Simulation summary

crystal, system, functional, remark, result
β-Si₃N₄(0001) surface with 6.0 NH₂ groups and 6.0 NH groups per nm², "etch step (*N)2(*NH)Si(SH) + HF(g) → (*N)2SiF(SH) + *NH2 (HF breaking the Si-N back bond (to *NH)), periodic slab with a lateral area of 1.50 nm²", r2SCAN+rVV10, the path runs on past a lower adduct, zero-point vibrational energy (ZPVE) contribution to the reaction energy from isolated reactants to product 0.12 eV
amorphous-phase HfAl₂O₅, "reaction Hf-O + HBr → Hf-Br + H-O of one molecule with one Hf-O bond, one typical site with d(Hf–O) = 2.11 Å, CN(attacked Hf) = 7 O, CN(leaving O) = 2 Al + 1 Hf, angles at O = 100° and 101° to this bond", r2SCAN+rVV10, a learned potential made the glass; other bonds change too; the molecule falls apart with no barrier; the attacked bond doesn't fully break; includes a lasting rearrangement of the glass, ΔZPE of reaction (vs. free molecule + bare glass) 0.17 eV
amorphous-phase In₂O₃, "reaction In-O + CH3OH → In-OCH3 + H-O of one molecule with one In-O bond, one reaction site selected for a low transition state, bond length 2.23 Å, 5 O on the attacked In, 4 In on the leaving O, angles to that bond at O of 95°, 109° and 111°", r2SCAN+rVV10, a learned potential made the glass; other bonds change too; the molecule falls apart with no barrier; includes a lasting rearrangement of the glass, ΔZPE of reaction (vs. free molecule + bare glass) 0.12 eV
(101̄4) facet of MgCl₂, "ligand transfer Cl* + Hacnac → acnac* + HCl (acnac = 4-iminopent-2-en-2-olate), which hands acnac to a top Mg atom (originally bonded to 5 Cl), lateral cell area of 1.56 nm²", r2SCAN+rVV10, the product has a lower form, "reaction ZPE change, ΔZPE_rxn (separated products minus separated reactants) -0.12 eV"
amorphous Nb2O5, "reaction Nb-O + HBr → Nb-Br + H-O of one molecule with one Nb-O bond, at one 2.09 Å bond picked for a low transition state, with the attacked Nb bonded to 5 O, and the leaving O to 2 Nb at an angle of 127° to the bond", r2SCAN+rVV10, a learned potential made the glass; other bonds change too; the molecule falls apart with no barrier; the attacked bond doesn't fully break, ΔZPE of reaction (vs. free molecule + bare glass) 0.15 eV
α-cristobalite SiO2(101) with 4.9 single silanols per nm², "reaction O-GaEt2* → O-Ga(CH2CH2)* + C2H6 (hydrogen transfer between ligands; following O-H* + GaEt3 → O-GaEt2* + C2H6; the grafted Ga is bonded to one O and one OH of the surface), 1.63 nm² cell", r2SCAN+rVV10, -, "zero-point correction to ΔE_rxn, to the separated products -0.10 eV"
otherwise H-covered Si(001)-2×1, "reaction InCl3(g) → InCl2* + Cl* (dissociative adsorption) at neighbouring atoms of two dimers in one row (bare Si and bare Si), 2.36 nm² cell", r2SCAN+rVV10, -, "zero-point correction to ΔE_rxn, from the separated reactants to the product 0.04 eV"
Si(110) with all other surface sites terminated by H, "reaction BH2* + H* → BH* + H2(g) (elimination from an adsorbed fragment; the group's H leaves with the other site's H) at two bonded surface atoms (Ge-BH2 and Ge-H), periodic cell with a 1.25 nm² cross section", r2SCAN+rVV10, -, "zero-point energy correction to ΔE, products separated -0.17 eV"
non-crystalline SiCN hydrogenated to 21 at.% H (cell formula Si₄₆N₃₂C₂₆H₂₈), "reaction Si-H + H2 → Si-H + H2 of one molecule with one Si-H bond, r(Si–H) = 1.46 Å, one bond chosen for a low product energy, attacked SiH_1N_2C_1, leaving HSi_1", r2SCAN+rVV10, "the glass is a bond-switching model; this glass's gap and easiest reactions may be those of defects; an exchange, so it measures only a rearrangement of the glass", ΔZPE of reaction (free gas + empty glass → reacted glass + gas-phase by-product) 0.00 eV
amorphous-phase ZnSnO₃, "reaction Sn-O + HF → Sn-F + H-O of one molecule with one Sn-O bond, at a representative 1.96 Å Sn–O bond, with the attacked Sn coordinated by 5 O, and the leaving O by 1 Sn and 2 Zn at 110° and 112° to that bond", r2SCAN+rVV10, a learned potential made the glass; other bonds change too; the molecule falls apart with no barrier; the attacked bond doesn't fully break; includes a lasting rearrangement of the glass, ΔZPE of reaction (vs. free molecule + bare glass) 0.12 eV
"Ge(100)-(2×1), with one H on each dimer atom", "etch step F2(g) → 2 F (together on a further Ge), with the surface's Ge-Ge parted (the first reaction of F2 near the Ge-Ge dimer bond of (*Ge)2(*GeH)GeF), 1.28 nm² cell", r2SCAN+rVV10, -, zero-point vibrational energy (ZPVE) contribution to the reaction energy from isolated reactants to product 0.04 eV
chlorinated (1̄11) facet of m-HfO₂ carrying 9.2 Cl per square nanometre, "ligand transfer Cl* + HBr → Br* + HCl, which hands Br to a top Hf atom (originally bonded to 4 O and 3 Cl), lateral cell area of 1.31 nm²", r2SCAN+rVV10, a far lower form of the product probably exists; includes the strain of a crowded layer, "reaction ZPE change, ΔZPE_rxn (separated products minus separated reactants) 0.01 eV"
bare ZrN(100) surface, "etch step ClF3(g) → Cl (on 1 Zr) + 3 F (each on 1 Zr) (ClF3 breaking its Cl-F bond), lateral cell area of 1.36 nm²", r2SCAN+rVV10, -, change in zero-point energy from the separated reactants to the product -0.01 eV
amorphous-phase Ta₂O₅, "reaction Ta-O + HBr → Ta-Br + H-O of one molecule with one Ta-O bond, attack at the Ta of one TaO5 unit, 1.81 Å bond taken as typical, leaving O shared by 2 Ta with a bridging angle of 141°", r2SCAN+rVV10, a learned potential made the glass; other bonds change too; the molecule splits at another bond first; the attacked bond doesn't fully break; the search may have missed a lower form, ΔZPE of reaction (vs. free molecule + bare glass) 0.17 eV
bare (110) surface of In₀.₅Ga₀.₅As, "etch step *InF + HF(g) → *InF-F + H (on 1 As) (HF splitting its H-F bond; once the site has reacted with 1 HF), periodic slab with a lateral area of 1.46 nm²", r2SCAN+rVV10, other bonds change too; the alloy is an ordered stand-in; the product isn't quite the equation's, zero-point vibrational energy (ZPVE) contribution to the reaction energy from isolated reactants to product -0.01 eV
bare TiN(100) surface, "etch step ClF3(g) → Cl (on 1 Ti) + 3 F (each on 1 Ti) (ClF3 breaking its Cl-F bond), lateral cell area of 1.16 nm²", r2SCAN+rVV10, -, change in zero-point energy from the separated reactants to the product 0.00 eV